DFT results

r2SCAN+D3(BJ)-ATM run on Sr6GeO8 in Fm-3m finished: electron effective mass = 0.40 m_e
DFT (PBEsol) run on W3Hg in Pm-3n (remark: without LO-TO splitting) finished: highest zone-center phonon = 206 cm-1
PET-MAD-S 1.6 (machine-learned potential) run on Al2Zr2Zn in I4/mmm finished: lowest optical phonon at the zone centre (negative if imaginary) = 125.2 cm⁻¹
HSE06+D3(BJ) run on 3R-MoS2 in R3m, -1.6% biaxial strain in the (0001) plane finished: theoretical band gap = 1.5 eV
DFT-LDA run on FePtPdNi5 in P4/mmm (remark: doubtful: it includes the strain energy of another functional's geometry) finished: formation energy = 0.0 eV/atom
HSE06 hybrid DFT run on Ca2CuAuN in P4/mmm finished: volume = 19 Å³/atom
DFT (PBEsol) run on CsRbInBr5 in Pmmm (remark: doubtful: the cell and its end members may not have kept one structure) finished: energy of mixing from Cs2InBr5 and Rb2InBr5 in the P4/mmm structure = 0.057 meV/atom
r2SCAN meta-GGA run on Pt4AlGa3Ge4 in P-43m, -1% uniaxial strain along [001] finished: density of states within about 0.4 eV of the Fermi level = 0.291 states/eV per atom, energy relative to the unstrained cell = 0.259 meV/atom, uniaxial stress, positive in tension = -0.502 GPa
PET-MAD-S 1.6 (machine-learned potential) run on TiMoCu in P4/nmm (remark: without LO-TO splitting) finished: highest zone-center phonon = 264 cm-1
HSE06 hybrid DFT run on Na3CrH6 in R-3 (remark: without LO-TO splitting) finished: highest zone-center phonon = 1662 cm-1
DFT (PBEsol) run on Al3Au2Zn in P4/mmm finished: density of states within about 0.2 eV of the Fermi level = 0.281 states/eV per atom, Drude plasma energy (mean over directions) = 7.709 eV, Drude plasma energy (in the basal plane) = 8.972 eV, Drude plasma energy (along c) = 4.159 eV, resistivity times mean free path, ρλ (mean over directions) = 10.59 10⁻¹⁶ Ω m², resistivity times mean free path, ρλ (in the basal plane) = 7.962 10⁻¹⁶ Ω m²
HSE12s run on Au3Ag in Cmmm finished: theoretical band gap = 0.0 eV
HSE06 hybrid DFT run on HfZr5Rh4Cu2 in I4mm, +4.5% (110) biaxial strain finished: density of states within about 0.4 eV of the Fermi level = 0.631 states/eV per atom, energy relative to the unstrained cell = 20.92 meV/atom, mean in-plane stress, positive in tension = 4.681 GPa
HSE06@PBE run on zincblende cadmium selenide finished: theoretical band gap = 1.4 eV [experiment: band gap 1.7 eV (sphalerite, 300 K, direct)]
DFT (PBEsol) run on Cd3ZnO4 in Pm, under +1.8% shear between [001] and [010] finished: energy relative to the unstrained cell = 0.276 meV/atom, shear stress = 0.333 GPa
DFT (PBEsol) run on manganese in Fm-3m finished: density of states within about 0.4 eV of the Fermi level = 1.450 states/eV per atom